r2SCAN meta-GGA run on ordered SnZnSe0.5Te1.5 (Cmmm) finished: formation energy per atom = -0.24 eV per atom
SevenNet-l3i5 (machine-learned potential) run on Ba2Mg2Sb2O (I4/mmm) (remark: without LO-TO splitting) finished: maximum zone-center phonon frequency (no LO-TO splitting) = 270 cm^-1
HSE06 hybrid DFT run on Ba6SnO8 (Fm-3m) finished: theoretical smallest direct gap = 2.905 eV, G_H = 38.88 GPa, Young's modulus (Voigt–Reuss–Hill average) = 100.3 GPa, single-crystal elastic constant C12 = 52.19 GPa, single-crystal elastic constant C44 = 37.69 GPa, Voigt-Reuss-Hill Poisson ratio ν_VRH = 0.289
DFT (PBEsol) run on Ag2CuS2 (P21/c), at 4 GPa finished: N(E) within ~0.2 eV of E_F = 0.373 states/eV per atom
PET-OMat-S (machine-learned potential) run on Zn3Fe3Sc6BC2 (C2/m) finished: cell volume per atom = 15.5 A^3/atom
SevenNet-l3i5+D3(BJ) (machine-learned potential) run on Cu3K2Br5 (C2/m) finished: lowest Γ-point phonon frequency excluding acoustic modes (imaginary reported as negative) = -46.30 cm^-1
DFT-LDA run on Hg2Cd5STe6 (Cm), under biaxial strain of -2.4% in the (001) plane (remark: doubtful: the gap is so narrow that the bands may be crossed or inverted) finished: theoretical energy gap = 0.05 eV
r2SCAN meta-GGA run on Al6GaNAs6 (Cm) finished: cell volume per atom = 20.5 A^3/atom
spline MEAM (force field) run on alpha-Ti (P63/mmc), under biaxial strain of -0.5% in the (11-20) plane finished: energy difference ΔE with respect to the unstrained lattice = 0.466 meV atom⁻¹, ⟨σ_∥⟩ (tension positive) = -0.844 GPa
r2SCAN meta-GGA run on Ga3PtIr2 (P4/mmm) finished: formation energy per atom = -0.44 eV per atom
r2SCAN meta-GGA run on Zn3HgBe3Te7 (R3m) finished: cell volume per atom = 26.9 A^3/atom
r2SCAN meta-GGA run on ZnAl3Au2 (Pn-3m) finished: bulk modulus B = 112 GPa
MACE-MPA-0 (machine-learned potential) run on CrTa2ZrC4 (R3m) finished: lowest Γ-point phonon frequency excluding acoustic modes (imaginary reported as negative) = 89.45 cm^-1
DD-r²SCANH run on CdI3 (C2), under biaxial strain of +2.4% in the (100) plane finished: theoretical energy gap = 3.57 eV
r2SCAN meta-GGA run on Cd4ZnSe5 (R-3m) finished: theoretical energy gap = 0.00 eV
PBEsol+DMFT run on FeMnSr3O7 (I4mm) finished: largest persistent d-electron local moment in the paramagnet = 3.517 μ_B, instantaneous d-shell moment (maximum over sites) = 3.708 μ_B